With PBEsol, we obtain for the substitutionally Zn-doped Σ5 (310)[001] symmetric tilt GB in fcc Cu (one Zn atom per 0.20 nm² of boundary, pulled along its normal at 0 K with the lateral lattice held, 40-site bicrystal 3.6 Å across at its narrowest with boundaries 12 Å apart, strain counted from the clean bicrystal's length, tension positive) (remark: not fully relaxed) a normal stress at 18% strain of 12.2 GPa and a normal stress at 21% strain of 10.4 GPa.